DFT results

At the LAK on r2SCAN+rVV10 geometries level, hexagonal WSe2 (2H, P63/mmc) with 12.5% Ti occupancy of the W site (2.0×10²¹ Ti atoms/cm³) (bulk layered crystal, periodic array of neutral dopants, at the undoped r2SCAN+rVV10 lattice, no spin-orbit coupling) (remark: not checked against measurements; its carriers are neither clearly free nor bound) shows a conduction valley energy at k = K + 0.25(H − K) relative to the CBM in the undoped host of 0.263 eV, a change in the conduction valley energy at 0.25 of the K→H path relative to the band edge due to doping of -0.016 eV and an energy of the K valence-band valley below the valence-band maximum in the undoped host of 0.223 eV. According to LAK on r2SCAN+rVV10 geometries, 2H-WSe2 (P63/mmc) with Te on 6.25% of the Se sites (2.0×10²¹ cm⁻³) (bulk layered crystal, periodic array of neutral dopants, at the undoped r2SCAN+rVV10 lattice, no spin-orbit coupling) (remark: not checked against measurements) has a conduction valley energy at k = K + 0.25(H − K) relative to the CBM in the undoped host of 0.263 eV, a change in the conduction valley energy at 0.25 of the K→H path relative to the band edge due to doping of 0.079 eV, an energy of the K valence-band valley below the valence-band maximum in the undoped host of 0.223 eV and a doping-induced change in the depth of the K valence valley below the VBM of -0.029 eV. At the LAK on r2SCAN+rVV10 geometries level, 2H-stacked WSe2 (P63/mmc) in which oxygen substitutes for 2.08% of the selenium atoms (impurity density 6.7×10²⁰ cm⁻³) (bulk layered crystal, periodic array of neutral dopants, at the undoped r2SCAN+rVV10 lattice, no spin-orbit coupling) (remark: not checked against measurements) shows a conduction valley energy at k = K + 0.25(H − K) relative to the CBM in the undoped host of 0.263 eV, a change in the conduction valley energy at 0.25 of the K→H path relative to the band edge due to doping of -0.076 eV, an energy of the K valence-band valley below the valence-band maximum in the undoped host of 0.222 eV and a doping-induced change in the depth of the K valence valley below the VBM of 0.065 eV. According to LAK on r2SCAN+rVV10 geometries, 2H-stacked MoSe2 (P63/mmc) in which phosphorus substitutes for 1% of the selenium atoms (impurity density 3.2×10²⁰ cm⁻³) (bulk layered crystal, periodic array of neutral dopants, at the undoped r2SCAN+rVV10 lattice, no spin-orbit coupling) (remark: not checked against measurements) has a conduction valley energy at k = K + 0.25(H − K) relative to the CBM in the undoped host of 0.172 eV, a change in the conduction valley energy at 0.25 of the K→H path relative to the band edge due to doping of -0.009 eV, an energy of the K valence-band valley below the valence-band maximum in the undoped host of 0.315 eV and a doping-induced change in the depth of the K valence valley below the VBM of 0.030 eV. At the TASK on r2SCAN+rVV10 geometries level, 2H-stacked MoSe2 (P63/mmc) in which carbon substitutes for 2.08% of the selenium atoms (impurity density 6.7×10²⁰ cm⁻³) (bulk layered crystal, periodic array of neutral dopants, at the undoped r2SCAN+rVV10 lattice, no spin-orbit coupling) (remark: not checked against measurements) shows a conduction valley energy at k = K + 0.25(H − K) relative to the CBM in the undoped host of 0.033 eV, a change in the conduction valley energy at 0.25 of the K→H path relative to the band edge due to doping of -0.020 eV, an energy of the K valence-band valley below the valence-band maximum in the undoped host of 0.329 eV and a doping-induced change in the depth of the K valence valley below the VBM of -0.147 eV.